First-principles data

## the gas-phase abstraction Ti(CH3)2Cp2 + CH3 → Ti(CH2)(CH3)Cp2 + CH4
ωB97X-D3(BJ) results
reaction entropy ΔSr (298 K, 1 bar): -1.2 J/(mol K)
ΔZPE of reaction: 5.8 kJ/mol

## gas-phase reaction between TaCl5 and GeH2 yielding the insertion product Ta(GeH2Cl)Cl4
ωB97X-D3(BJ) results
remark: the bond is only partly broken in the product
reaction entropy ΔSr (298 K, 1 bar): -154.9 J/(mol K)
ΔZPE of reaction: 14.6 kJ/mol

## the gas-phase reaction MoCl5 + SiF(OSiH3)3 → MoCl4F + SiCl(OSiH3)3, second reactant: a molecular model of a fluoride; surface modeled: silica
ωB97X-D3(BJ) results
reaction entropy ΔSr (298 K, 1 bar): 8.6 J/(mol K)

## gas-phase conversion of Nb(OH)3Cl2 to Nb(OH)4Cl via protonolysis by H2O with release of HCl
ωB97X-D3(BJ) results
reaction entropy ΔSr (298 K, 1 bar): -9.7 J/(mol K)
ΔZPE of reaction: -7.3 kJ/mol

## RuF5 + CH3CH(CH3)OH → Ru(CH3CH(CH3)O)F4 + HF (protonolysis, gas phase)
ωB97X-D3(BJ) results
reaction entropy ΔSr (298 K, 1 bar): -26.6 J/(mol K)
ΔZPE of reaction: -6.7 kJ/mol

## the gas-phase ligand exchange CrO2Cl2 + SiH2Cl2 → CrH(O)2Cl + SiHCl3
ωB97X-D3(BJ) results
remark: a species has a lower, rearranged form
reaction entropy ΔSr (298 K, 1 bar): 6.5 J/(mol K)
ΔZPE of reaction: -2.4 kJ/mol

## gas-phase oxidative addition of Si2H6 to RhH(CO)3 to form RhH(SiH3)2(CO)3
ωB97X-D3(BJ) results
reaction entropy ΔSr (298 K, 1 bar): -171.4 J/(mol K)
ΔZPE of reaction: 11.3 kJ/mol

## gas-phase conversion of SnCl2 to Sn(CH3S)Cl via protonolysis by CH3SH with release of HCl
ωB97X-D3(BJ) results
reaction entropy ΔSr (298 K, 1 bar): -18.1 J/(mol K)
ΔZPE of reaction: -3.3 kJ/mol

## gas-phase reaction CoCp(CO) + Si(OH)3(Si(OH)3) → Co(Si(OH)3)2Cp(CO), second reactant: a molecular model of an oxygen vacancy, which is an Si-Si bond; surface modeled: silica
ωB97X-D3(BJ) results
reaction entropy ΔSr (298 K, 1 bar): -232.7 J/(mol K)
ΔZPE of reaction: 16.3 kJ/mol

## the gas-phase protolysis RhCl3 + H2O2 → Rh(OOH)Cl2 + HCl
ωB97X-D3(BJ) results
remark: a ground state's spin is unsure
reaction entropy ΔSr (298 K, 1 bar): -21.0 J/(mol K)
ΔZPE of reaction: -6.9 kJ/mol

## Ga(C2H5)3 + Ga(CH3)3 → Ga(C2H5)2(CH3) + Ga(C2H5)(CH3)2 (gas-phase ligand exchange)
ωB97X-D3(BJ) results
reaction entropy ΔSr (298 K, 1 bar): 22.7 J/(mol K)
ΔZPE of reaction: 0.1 kJ/mol

## WO2(CH3)Cl + Al(CH3)3 → WO2(CH3)2 + Al(CH3)2Cl (gas-phase ligand exchange)
ωB97X-D3(BJ) results
reaction entropy ΔSr (298 K, 1 bar): 2.9 J/(mol K)
ΔZPE of reaction: 0.4 kJ/mol

## the gas-phase silylation CoCl2 + Si2H6 → Co(SiH3)Cl + SiH3Cl
ωB97X-D3(BJ) results
reaction entropy ΔSr (298 K, 1 bar): 14.0 J/(mol K)
ΔZPE of reaction: 0.2 kJ/mol

## gas-phase ligand exchange Hf(N(CH3)2)4 + AlI3 → Hf(N(CH3)2)3I + Al(N(CH3)2)I2
ωB97X-D3(BJ) results
reaction entropy ΔSr (298 K, 1 bar): -8.6 J/(mol K)
ΔZPE of reaction: 7.0 kJ/mol

## gas-phase reaction MoCp2 + SiH(OSiH3)3 → MoH(Si(OSiH3)3)Cp2, second reactant: a molecular model of a hydride; surface modeled: silica
ωB97X-D3(BJ) results
reaction entropy ΔSr (298 K, 1 bar): -219.2 J/(mol K)
ΔZPE of reaction: 12.7 kJ/mol

## the gas-phase oxidative addition WCp2 + H2S → WHCp2(SH)
ωB97X-D3(BJ) results
reaction entropy ΔSr (298 K, 1 bar): -171.7 J/(mol K)
ΔZPE of reaction: 17.9 kJ/mol

## gas-phase oxidative addition Ir(MeCp) + SiHCl3 → IrH(SiCl3)(MeCp)
ωB97X-D3(BJ) results
remark: an atom bridges the metal and another atom in the product
reaction entropy ΔSr (298 K, 1 bar): -191.2 J/(mol K)
ΔZPE of reaction: 7.1 kJ/mol

## the gas-phase oxidative addition Ru(chd)(CO)2 + HF → RuH(chd)F(CO)2, chd: 1,3-cyclohexadiene
ωB97X-D3(BJ) results
reaction entropy ΔSr (298 K, 1 bar): -127.2 J/(mol K)
ΔZPE of reaction: 2.2 kJ/mol

## gas-phase conversion of Pt(CH3)2(CO)2 to Pt(NH2NH)(CH3)(CO)2 via protonolysis by N2H4 with release of CH4
ωB97X-D3(BJ) results
reaction entropy ΔSr (298 K, 1 bar): -27.2 J/(mol K)
ΔZPE of reaction: -4.3 kJ/mol

## HfF4 + BCl3 → HfClF3 + BCl2F (gas-phase ligand exchange)
ωB97X-D3(BJ) results
reaction entropy ΔSr (298 K, 1 bar): 20.4 J/(mol K)
ΔZPE of reaction: 2.0 kJ/mol